COS on the hydroxylated ($\bar{1}$11) facet of monoclinic-phase HfO$_{2}$ bearing both terminal (2.3 nm⁻²) and bridging (2.3 nm⁻²) OH, adsorbed without dissociation, 0.76/nm² by r²SCAN+rVV10 (remark: at best metastable, as a reacted form is lower in r2SCAN+rVV10) → shortest S-Hf bond length between adsorbate and surface 2.78 Å, shortest O-Hf bond length between adsorbate and surface 2.27 Å, shortest C-O bond length between adsorbate and surface 1.37 Å, largest S-C bond length change, adsorbed minus free molecule 0.126 Å, largest C-O bond length change, adsorbed minus free molecule 0.091 Å